At the PBE level, a (11-20) film of vanadium(II) selenide (roughly 7 Å in thickness, outermost Se sites occupied by P) shows a total magnetic moment per atom of 0.79 Bohr magnetons per atom.
According to PBEsol, HfMoNi2Si8 (space group P2/m) has a density of 5.802 g cm⁻³, a ⟨dNN⟩ of 2.353 Å, a cell length a of 6.348 Å, a unit-cell parameter b of 3.661 Å, a lattice constant c of 7.891 Å and a β angle of the conventional unit cell of 105.8 deg.
At the PET-OMAD-S (machine-learned potential) level, trigonal GeMg2Se3(11-20) surface (space group P-3m1, trigonal) (7.9-Å-thick slab) shows a specific surface energy of 0.51 J m-2.
According to PBEsol, a neutral missing Se atom (v(Se)) in monoclinic ordered Mg0.75Hg0.25S0.75Se0.25 (space group Pm, monoclinic) (32-atom supercell) has an average displacement of first-nearest-neighbor atoms away from the defect site of -0.149 Å and a maximum atomic displacement in the host lattice of 0.998 Å.